Task: estimate the r2SCAN meta-GGA result for a (100)-oriented Pb₃Sn₂Se₂Te₃ surface (space group C2/m, #12) (film thickness 12.8 Å).
Answer: mean distance to the nearest neighbour 2.944 Å, distance between the film's outermost nuclei 12.23 Å and shortest distance between two atoms 2.827 Å

Q: What does r2SCAN meta-GGA give for a (101̄0)-oriented La₃Pt₂NiSn₃ surface (space group P6̄2m, #189) (film thickness 13.1 Å)?
A: The mean distance to the nearest neighbour is 2.869 Å, the distance between the film's outermost nuclei is 11.77 Å and the shortest distance between two atoms is 2.709 Å.

Task: estimate the r2SCAN meta-GGA result for the (110) surface of Ta5Nb4Ru (space group P4/mmm) (9.1 Å film).
Answer: mean distance to the nearest neighbour 2.720 Å, distance between the film's outermost nuclei 6.922 Å and shortest distance between two atoms 2.561 Å

Q: What does HSE06 hybrid DFT give for the (11-20) surface of RbTlI2 (space group R3m) (7.4 Å film)?
A: The mean distance to the nearest neighbour is 3.440 Å, the distance between the film's outermost nuclei is 5.023 Å and the shortest distance between two atoms is 3.365 Å.

Task: estimate the HSE06 hybrid DFT result for a (001)-oriented AlSiP₃ surface (space group Pnma, #62) (film thickness 12.1 Å).
Answer: mean distance to the nearest neighbour 2.239 Å, distance between the film's outermost nuclei 10.78 Å and shortest distance between two atoms 2.105 Å

Q: What does HSE06 hybrid DFT give for a (112̄0)-oriented Sr₂CN₂F₂ surface (space group P3̄m1, #164) (film thickness 6.0 Å)?
A: The mean distance to the nearest neighbour is 1.905 Å, the distance between the film's outermost nuclei is 4.012 Å and the shortest distance between two atoms is 1.225 Å.

Task: estimate the r2SCAN meta-GGA result for a (100)-oriented Ta₂WMo₆ surface (space group C2/m, #12) (film thickness 12.2 Å).
Answer: mean distance to the nearest neighbour 2.643 Å, distance between the film's outermost nuclei 11.09 Å and shortest distance between two atoms 2.506 Å

Task: estimate the DFT (PBEsol) result for a (112̄0)-oriented film of TaCo₂NiSi₅ (slab thickness of about 8 Å, indexed in the ordered cell, Co atoms nearest the surface replaced with Ir).
Answer: mean distance to the nearest neighbour 2.321 Å, height between the outermost atoms 6.073 Å and distance from a replaced site to the nearest atom of the rest of the film 2.382 Å

Task: estimate the HSE06 hybrid DFT result for the (101) surface of MnFe2F8 (space group I-42m) (8.7 Å film) (remark: not the ground state).
Answer: mean distance to the nearest neighbour 1.890 Å, distance between the film's outermost nuclei 9.457 Å and shortest distance between two atoms 1.748 Å

Q: What does r2SCAN+D3(BJ) give for a sheet of Ni2PTe2 (space group P63/mmc) (1 layer)?
A: The mean distance to the nearest neighbour is 2.423 Å, the height between the outermost atoms is 5.263 Å and the lattice constant a is 3.565 Å.

Task: estimate the DFT (PBEsol) result for a (010)-oriented CoAu₅In₄ surface (space group Cm, #8) (film thickness 8.8 Å).
Answer: mean distance to the nearest neighbour 2.667 Å, distance between the film's outermost nuclei 7.175 Å and shortest distance between two atoms 2.566 Å

Task: estimate the DFT (PBEsol) result for the (100) surface of CaPSe3 (space group P21/c) (11.3 Å film).
Answer: mean distance to the nearest neighbour 2.342 Å, distance between the film's outermost nuclei 9.807 Å and shortest distance between two atoms 2.160 Å

Task: estimate the r2SCAN+rVV10 result for a sheet of PbClI (space group P3m1) (3 layers).
Answer: mean distance to the nearest neighbour 3.024 Å, height between the outermost atoms 16.04 Å and mean spacing of the layers 6.348 Å

Task: estimate the DFT (PBEsol) result for a (110)-oriented RuCoCuAl surface (space group F4̄3m, #216) (film thickness 4.1 Å).
Answer: mean distance to the nearest neighbour 2.488 Å, distance between the film's outermost nuclei 2.628 Å and shortest distance between two atoms 2.482 Å

Q: What does r2SCAN meta-GGA give for a (110)-oriented La₄SbSe₂S surface (space group Imma, #74) (film thickness 6.1 Å)?
A: The mean distance to the nearest neighbour is 3.001 Å, the distance between the film's outermost nuclei is 3.685 Å and the shortest distance between two atoms is 2.862 Å.

Q: What does r2SCAN meta-GGA give for the (10-11) surface of Co2Ag (space group P-3m1) (6.7 Å film)?
A: The mean distance to the nearest neighbour is 2.464 Å, the distance between the film's outermost nuclei is 5.270 Å and the shortest distance between two atoms is 2.352 Å.